Calculated properties

| Crystal | Space group | System | Theory | Remark | Bulk modulus [GPa] | measured |
|---|---|---|---|---|---|---|
| Mg2ZrCu | I4/mmm | - | PET-OMat-S (machine-learned potential) | - | 67 | - |
| rhombohedral Ti2GeN | R-3m, no. 166 | - | PBEsol | - | 173 | - |
| Zr2NbRh2 | Immm | - | HISS | - | 178 | - |
| monoclinic La5ScP6 (lanthanum scandium phosphide) | C2/m, no. 12 | - | PET-OMAD-S (machine-learned potential) | - | 75 | - |
| monoclinic BaPAs | P21/m, no. 11 | - | PET-MAD-S 1.6 (machine-learned potential) | - | 42 | - |
| rhombohedral Na2BrI | R-3m, no. 166 | - | PBEsol+D3 | - | 22 | - |
| Ru3Rh2NiAl2 | P4/mmm | - | PET-OMat-S (machine-learned potential) | - | 217 | - |
| Zr2Ta2C3 | C2/m | - | r²SCAN | - | 226 | - |
| ZnHg3STe3 | Pmm2 | - | Stillinger-Weber (force field) | - | 50 | - |
| monoclinic C4Br6 | C2/m, no. 12 | - | MACE-MPA-0+D3(BJ) (machine-learned potential) | doubtful: it relaxed to a cell whose proportions differ from the given one's by over 8% | 6 | - |
| orthorhombic Be2HgSSe2 | Cmc21, no. 36 | - | MACE-MPA-0 (machine-learned potential) | - | 69 | - |
| rhombohedral MgZnSeTe | R3m, no. 160 | - | AM05 | - | 45 | - |
| tetragonal intermetallic Ir5Ag | P4/mmm, no. 123 | - | MACE-MPA-0 (machine-learned potential) | - | 270 | - |
| Al2SSe2 | Cc | on the lattice of Ga2SSe2 | PET-OMat-S (machine-learned potential) | - | 25 | - |
| Ba2Ni2Pd2Sb3 | I-4m2 | - | PET-OMat-S (machine-learned potential) | - | 65 | - |
| orthorhombic Cs2PdSe2 (cesium palladium selenide) | Immm, no. 71 | - | PET-OMAD-S (machine-learned potential) | - | 27 | - |
| LaMn2 | Fd-3m | on the lattice of LaAl2 | SevenNet-l3i5 (machine-learned potential) | - | 31 | - |
| Nb4Ge3 | I4/mmm | - | PET-OMat-S (machine-learned potential) | - | 154 | - |
| Co4PtPd4 | I4/mmm | - | EAM (force field) | - | 206 | - |
| monoclinic Cd3ZnTe2Se2 | Pm, no. 6 | ordered P1 structure with 58% unlike-atom pairs | PET-OMAD-S (machine-learned potential) | - | 47 | - |
| tetragonal CH4N2S | P4/nmm, no. 129 | - | SevenNet-0+D3(BJ) (machine-learned potential) | - | 24 | - |
| monoclinic MgSb4 (magnesium antimonide) | P21/c, no. 14 | - | PBEsol | - | 35 | - |
| tetragonal Zr2GeSb3 | P-4m2, no. 115 | - | PBEsol | - | 101 | - |
| monoclinic Al5P2As2Sb | C2, no. 5 | - | PBEsol | - | 73 | - |
| hexagonal SbSeBr | P63mc, no. 186 | - | rev-vdW-DF2 | - | 24 | - |
| YCrPd6 | P4/mmm | - | PET-OMat-S (machine-learned potential) | not the ground state | 126 | - |
| KTaO3 | Pm-3m | started as Pm-3m | HSE06 | - | 213 | bulk modulus = 235 GPa (cubic perovskite, adiabatic) |
| trigonal TaMoSi3C5 | P3m1, no. 156 | - | PET-OMat-S (machine-learned potential) | - | 197 | - |
| orthorhombic BaYLiTe3 (barium yttrium lithium telluride) | Cmcm, no. 63 | - | PET-OMAD-S (machine-learned potential) | - | 35 | - |
| hexagonal intermetallic Ta3RhFe2Al3 | P-62m, no. 189 | - | PBEsol | - | 207 | - |
| rhombohedral B3Al5As3Bi5 | R3m, no. 160 | - | PET-MAD-S 1.6 (machine-learned potential) | - | 59 | - |
| monoclinic CrTa4NbC6 (chromium tantalum niobium carbide) | P2/m, no. 10 | - | PET-OMat-S (machine-learned potential) | - | 290 | - |